Computed values

At the ωB97X-D3(BJ) level, the transition state of the gas-phase protolysis SiH(N(CH3)2)3 + HI → SiI(N(CH3)2)3 + H2 (S = 0 pathway) shows a breaking Si–H bond length of 1.73 Å, a Mayer bond order (MBO) of the Si–H bond being broken of 0.25, a breaking H–I bond length of 2.10 Å, a Mayer bond order (MBO) of the H–I bond being broken of 0.28, a r_Si–I (forming bond) of 3.19 Å and a Mayer bond order between the bond-forming Si and I atoms of 0.37.
According to DFT-r2SCAN, an O atom (bonded to 4 Zn; 2.81 Å from the defect) at an O vacancy with one H 2.5 Å away (charge -1; as H on metal; the missing O was bonded to 1 In and 3 Zn; the metals nearest to the vacant site are Zn at 1.5 Å, Zn at 1.7 Å, In at 2.1 Å, Zn at 2.1 Å and Zn at 3.1 Å) in amorphous ternary oxide containing indium and zinc in a mole ratio of 1 to 3 (remark: not checked against measurements; a learned potential made the glass; it may ionize in a larger cell; metals trap two of the electrons, and in HSE06 such forms are almost never as stable as charge +1; without the cell's charged background, about 0.2 eV higher per unit of positive charge; with the core hole its sign may differ) has an initial-state O 1s core-level binding energy shift relative to the O average in the defect-free film of -0.08 eV and an initial-state ΔBE(O 1s) vs. the same atom without the defect of 0.01 eV.
At the TASK level, near-interfacial F_i defect in an a-Al2O3/a-InGaZn4O7 stack (0.3 Å past interface 1 into the amorphous Al2O3, for q = +3 bound to 2 Al, for q = -1 bound to 1 Al + 1 Zn) (remark: one site in one model; one charge is only metastable; the glass itself may hold the carrier; includes a wider rearrangement of the stack; involves a charge at which the stack's own anions bond to each other; the defect moves or rebonds away from this site; not converged with the cell's size; its depth differs with its charge; the same calculation in HSE06 missed its lab check) shows a thermodynamic transition level ε(+3/0) relative to the valence band maximum of amorphous InGaZn4O7 of -0.19 eV and a thermodynamic transition level ε(+3/-1) relative to the valence band maximum of amorphous InGaZn4O7 of -0.14 eV.
According to harmonic transition-state theory on RPBE//rev-vdW-DF2, the reaction Si(CH3)2(OC(CF3)(CHC(CF3)(O)))* → hfac* + Si(CH3)2* on Cu(111) (hfac: hexafluoroacetylacetonate) has a log10 of the forward rate constant in s⁻¹ at 200 °C of 13.0, a log10 of the forward rate constant in s⁻¹ at 300 °C of 13.1, a log10 of the forward rate constant in s⁻¹ at 400 °C of 13.1 and a log10 of the backward rate constant in site⁻¹ s⁻¹ at 300 °C and unit coverages of 9.0.
At the harmonic transition-state theory on RPBE//rev-vdW-DF2 level, the reaction Al(hfac)I2* → AlI2* + hfac* on Al/Cu-terminated η2-CuAl(001) (axes b < c < a) (hfac: hexafluoroacetylacetonate) (remark: DFT didn't follow the whole path) shows a log10 of the forward rate constant in s⁻¹ at 200 °C of 9.5, a log10 of the forward rate constant in s⁻¹ at 300 °C of 10.2, a log10 of the forward rate constant in s⁻¹ at 400 °C of 10.7, a log10 of the backward rate constant in site⁻¹ s⁻¹ at 300 °C and unit coverages of 8.3 and a log10 of the reaction probability per incident gas molecule at 300 °C of -2.3.
According to rev-vdW-DF2//r2SCAN+rVV10, the reaction 1/2 I2(g) → I(surface) on reconstructed C54 TiSi2(001) slab with 3.8 I per nm² adsorbed (1.57 nm^2 surface supercell) (remark: not checked against measurements; a rebuilt layer, which a real surface needn't reach; r2SCAN+rVV10's magnetism here may be an artefact) has an average reaction energy from zero to this coverage of -1.98 eV and a mean reaction energy between 0.6 nm⁻² and this coverage of -1.99 eV.
At the r2SCAN on HSE06 geometries level, P_Si–La_Hf in tetragonal hafnium silicate (HfSiO4) (No. 141) (charge +1, spin 1/2, about C2v symmetry, nucleus: Si with 4 O at 1.61 to 1.62 Å, 1.62 Å from the atom with the most spin) (remark: not a gapped ground state in this method) shows a Voronoi spin population of the atom of -0.007 electrons.
According to HSE06-D3(BJ)//r2SCAN+rVV10 with a ωB97M-V cluster correction, the reaction Zn-O-H* + ZnEt2 → Zn-O-ZnEt* + C2H6 (next cycle's ligand exchange; following O-H* + ZnMe2 → O-ZnMe* + CH4 and then O-ZnMe* + H2O → O-Zn(OH)* + CH4; the grafted Zn is bonded to one O and one OH of the surface) on α-cristobalite SiO2(101) with 4.9 single silanols per nm² (1.63 nm² cell) (remark: not checked against measurements; the reference surface relaxed to a lower form) has an E_ads before reaction (negative = bound) of -0.69 eV, a final-state energy with the by-product desorbed, referenced to the isolated reactants of -1.04 eV, an energy of the adsorbed products relative to the separated reactants, prior to desorption of -1.10 eV and a gaseous product desorption energy of 0.06 eV.
At the HSE06 on r2SCAN geometries level, an O atom (bonded to 2 In, 1 Ga and 1 Zn; 3.88 Å from the defect) at interstitial H (charge -1; as H on metal; nearest metals In at 1.8 Å, Ga at 2.3 Å, In at 2.9 Å, In at 2.9 Å and In at 3.7 Å) in non-crystalline In–Ga–Zn oxide with [In]:[Ga]:[Zn] = 10:1:1 (remark: such values missed their lab check; a learned potential made the glass; usually not the lowest form at this charge) shows a C_Q(¹⁷O) of -3.63 MHz.
At the HSE06 ΔSCF level, a Hf atom (bonded to 5 O at 2.01 to 2.19 Å and 1 F at 2.11 Å; bonded to the added F; 5.7 Å into the amorphous HfO2 from the other interface) at an O vacancy with added F (charge +1; 5.5 Å into the amorphous HfO2 from the interface) in a stack of a-HfO2-coated a-In2O3 (remark: atoms' shifts narrowly missed their lab check; one small model of the interface; the frozen core made Hf's shifts 21% too large in test molecules) shows a hafnium 4f binding energy minus its average over the interior of the amorphous HfO2 lacking the defect of 0.53 eV.
According to optB88-vdW//rev-vdW-DF2, HCl_ads → Cl_ads + H_ads on Ni2Al3(10-11), Al-terminated (remark: the same calculation in rev-vdW-DF2 missed its lab check) has a forward activation barrier from the adsorbed reactant of 0.01 eV and an ETS − E(gas-phase reactant) of -0.27 eV.
According to rev-vdW-DF2, the reaction Rh(CH2CHCHCH2)(Cp)* → Rh(CH2CHCCH2)(Cp)* + H* on Rh(111) precovered with 10.2 O per nm² (cell cross-section 1.57 nm^2) (remark: this method missed its lab check on clean surfaces' barriers; it binds differently on the clean surface) has an ETS(covered) − ETS(clean), both relative to the gas phase of 1.79 eV.
According to DFT-PBEsol, Ga at the coincidence interface of Cu(111) with β-Si3N4(0001) (one solute atom per 0.50 nm², matched at 9:1 surface cells, rotated by 0°, Si3N4 strained by -0.3% and -0.3%) (remark: the same calculation in r2SCAN missed its lab check; an idealized interface, with no sites tried inside the Si3N4; the fracture surfaces are metastable; the conductor would break within itself first; holds only for this coverage, as the guest rebuilds the face; includes a transfer of charge that parted faces wouldn't have) has a Rice-Wang change in work of separation per solute atom, solute on the Si3N4 fracture surface (negative if embrittling) of -0.86 eV.
At the r2SCAN ΔSCF on r2SCAN+rVV10 geometries level, a C atom (in C4H10AlO; bonded to H, O and 2 C) of the adsorbed product of the step O-H* + AlMe2(OiPr) → O-AlMe(OiPr)* + CH4 on hydroxylated wurtzite ZnO(0001), with 5.6 bridging OH per nm² (coverage 0.92 per nm²) (remark: its lab check passed, but had no case like this; the slab has an unscreened polarization field; the slab's own field lowers the top's lines by roughly 0.2 eV against the substrate's; the product may have lower forms) shows a C 1s binding energy (referenced to the vacuum level of the adsorbate-free surface, calibrated to one measured line) of 289.83 eV.
According to DD-PBE0 on HSE06 geometries, Ti_Al–Li_Al in aluminum nitride (AlN) (charge +1, spin 1, about C1 symmetry, nucleus: Al with 4 N at 1.86 to 1.89 Å, 1.89 Å from the atom with the most spin) (remark: the ground state is unsure; the isotropic part lacks core polarization) has an isotropic component of the aluminum-27 hyperfine interaction of -13.4 MHz and a ²⁷Al anisotropic hyperfine constant b (A∥ = a + 2b) of 0.50 MHz.
According to r2SCAN+rVV10//rev-vdW-DF2, the reaction Ir(acac)(CO)2* → Ir(acac)(CO)* + CO* on Ir(111) precovered with 2.5 acac per nm² (1.61 nm² cell, acac: acetylacetonate) (remark: the same calculation in rev-vdW-DF2 missed its lab check on clean surfaces' barriers) has a forward activation barrier from the adsorbed reactant of 0.14 eV, an ETS − E(gas-phase reactant) of -1.94 eV and an ETS(covered) − ETS(clean), both relative to the gas phase of 1.28 eV.
According to DFT (LDA), Sc-doped tetragonal (P42/nmc) HfO2 with Sc on 6.25% of cation sites and compensating vacancies on 1.56% of O sites (film constrained in plane to the (001) net of the polar phase, biaxially strained by 0%, own lowest-energy orientation, alloy modeled by one Hf30Sc2O63 SQS) (remark: the same calculation in r2SCAN+rVV10 missed its lab check; the tetragonal cell is distorted, and is tetragonal only on average) has an energy above the polar Pca2_1 film of 48.7 meV per formula unit.
According to CCSD(T)//ωB97X-D3(BJ), the gas-phase dissociative electron attachment e⁻ + VCpF → VCp⁻ + F (remark: not checked against measurements; a ground state's spin is unsure) has a reaction threshold energy from thermochemistry at 0 K of 6.39 eV.
At the LC-ωPBE level, an In dangling bond (backed by two As and two O) near the Al2O3/In-terminated InAs(001) interface (1.0 Å into the InAs from interface 1, the upper cation-terminated (001) face of InAs against Al2O3, total charge 0, reaction: In• + NH3 → In-NH2 + H) (remark: one path at one site in one model; the released atom ends up bonded, not free; an end point may not be fully relaxed; may include a change elsewhere in the stack; not checked against measurements) shows a reverse reaction barrier of 1.32 eV.
At the rev-vdW-DF2 level, the band of the antisymmetric In-C stretch of CH3 bonded to In (one mode per cell) at the reacting site after the step InMe3 → InMe2* + Me* on bare Ru(0001) (1.0 nm² cell) (remark: not checked against measurements; the product may have lower forms) shows an IR band intensity per simulation cell (electric field along the surface normal) of 0.0 km/mol.
According to rev-vdW-DF2, the reaction Al(N(CH3)2)3* → Al(N(CH3)2)2* + N(CH3)2* on Al-terminated RuAl(100) precovered with 11.2 F per nm² (1.61 nm² cell) (remark: this method missed its lab check on clean surfaces' barriers; the barrier may be too high, as the path starts above the reactants' lowest state; the layer rearranges into a higher form than its reference, and a lower one may exist; the search may have missed a lower arrangement of the layer; it binds differently on the clean surface) has an ETS(covered) − ETS(clean), both relative to the gas phase of 0.10 eV.
At the r2SCAN+rVV10 on rev-vdW-DF2 geometries level, an ordered monolayer of the thiol C2H6S (R-SH → RS* + ½ H2, R = ethyl) on bare Al(111) surface (remark: not checked against measurements; a thicker slab binds a little more weakly; a small difference, which magnifies errors) shows a reaction energy ΔEr per molecule inserted into the monolayer (from 3.63 to 4.15 molecules/nm², negative if downhill) of -0.8 eV and a reaction energy ΔEr per molecule inserted into the monolayer (from 4.15 to 4.84 molecules/nm², negative if downhill) of -1.3 eV.
At the DD-r2SCAN level, H_i–V_Si in β-silicon nitride (total magnetization (μB): 1 for q = 0, 0 for q = -1) shows an acceptor level (0/1-) above Ev of 1.72 eV and an acceptor level (0/1-) below Ec of 5.24 eV.
At the PBEsol on r2SCAN geometries level, amorphous Ni50Zr50 with one Ni atom replaced by Y (average over sites) (remark: the same calculation in r2SCAN missed its lab check; a learned potential made the glass; only 1 site gave a value; sites were chosen for an easy hop of the host's atom) shows a ΔQ relative to Ni self-diffusion (ΔEm − Eb, vacancy mechanism, Eb > 0 for attraction) of -0.53 eV.
At the G0W0@ωB97X-D3(BJ)//ωB97X-D3(BJ) level, gaseous InCl2(OSiMe3) (name: dichloro(trimethylsiloxo)indium) (remark: not checked against measurements) shows an ionisation energy of occupied level 2, counted from the highest, degenerate levels grouped of 11.9 eV, an ionisation energy of occupied level 3, counted from the highest, degenerate levels grouped of 12.1 eV, an ionisation energy of occupied level 4, counted from the highest, degenerate levels grouped of 12.2 eV, an ionisation energy of occupied level 5, counted from the highest, degenerate levels grouped of 12.5 eV, an ionisation energy of occupied level 6, counted from the highest, degenerate levels grouped of 13.1 eV and an ionisation energy of occupied level 7, counted from the highest, degenerate levels grouped of 13.7 eV.
At the HISS level, H-decorated Cu_Si near the (001) Si–SiO2 interface (3.6 Å on the silicon side of interface no. 1) (remark: one site in one model; not checked against measurements) shows an energy released on binding a free H atom, with the defect in charge state 0 both before and after of 2.98 eV, an energy released on binding a free H atom, with the defect in charge state -1 both before and after of 2.70 eV, an energy released on binding a free H atom, with the defect in charge state -2 both before and after of 2.66 eV, an Eb vs. free H atom (EF = EV of Si, positive if bound) of 2.96 eV, an energy required to remove H as a free atom with EF at the center of the Si bandgap of 2.78 eV and a binding energy relative to an isolated H atom with the Fermi level at the Si conduction band minimum (positive = bound) of 2.66 eV.
According to DD-r2SCAN, the As_O defect in monoclinic zirconia (3-fold Zr-coordinated O site, mean distance 2.09 Å, total magnetic moment 0 μB for q = +7 and 1 μB for q = +6) (remark: it has rearranged away from the named sites; one charge is never the lowest (negative U); an unsure charge correction; the carrier changes its orbital on the way; one vibration describes it poorly; such barriers missed their lab check, and real ones can be far lower) has a Marcus electron-capture barrier, q = +7 of 0.12 eV.
At the r2SCAN on HSE06 geometries level, the Ge_Y defect in C-type yttrium oxide (charge 0, spin 1/2, on the Y site with 6 O at a mean 2.28 Å, about C3 symmetry, nucleus: O with 1 Ge at 1.89 Å and 3 Y at 2.35 to 2.46 Å, 1.89 Å from the atom with the most spin, mean of 3 alike) (remark: this charge is never the stable one; in a test radical the isotropic part was over 25% off the all-electron value) shows a ¹⁷O isotropic hyperfine coupling constant of -52.2 MHz and an axial component of the ¹⁷O hyperfine tensor, (A∥ − A_iso)/2 of -13.4 MHz.
According to HSE06 on r2SCAN geometries, an O atom (bonded to 3 In at 2.14 to 2.15 Å) in In2O3 with an amorphous structure (defect-free, melt-quenched sample 7) (remark: such values missed their lab check; a learned potential made the glass; the sign means little, as η is near 1) has a C_Q(¹⁷O) of 3.73 MHz.
According to HSE06 on r2SCAN geometries, an O atom (bonded to 1 In, 1 Ga and 1 Zn; 3.03 Å from the defect) at an O vacancy (charge +2; the missing O was bonded to 3 Ga; nearest metals Ga at 1.7 Å, Ga at 2.3 Å, Ga at 2.3 Å, Ga at 3.4 Å and Ga at 3.6 Å) in amorphous In-Ga-Zn oxide (In:Ga:Zn = 1:4:1) (remark: such values missed their lab check; a learned potential made the glass) has a C_Q(¹⁷O) of 5.12 MHz.
According to HISS + one-dimensional multiphonon theory with HSE06 coupling, V_Ge–P_Ge in germanium (Ge) (total magnetization (μB): 0 for q = -1, 1 for q = -2) (remark: the spin is unsure; other routes probably dominate; such values missed their lab check badly, and real capture can be far faster) has a direct MPE electron capture cross section at 300 K (initial charge -1) of 1.2e-19 cm².
According to r2SCAN+rVV10, the reaction Sn-O + CH3OH → Sn-OCH3 + H-O of one molecule with one Sn-O bond in amorphous-phase SnO2 (single site chosen for a low-energy product: bond length 2.09 Å, Sn under attack bound to 6 O, departing O bound to 3 Sn with angles of 106° and 124° to that bond) (remark: this method missed its lab check on reaction energies; a learned potential made the glass; other bonds change too; the search is unsure in glasses with a metal) has a G(products) − G(reactants) at 25 °C with each gas at 1 bar of 0.86 eV, a G(products) − G(reactants) at 400 °C with each gas at 1 bar of 1.66 eV and a G(products) − G(reactants) at 900 °C with each gas at 1 bar of 2.68 eV.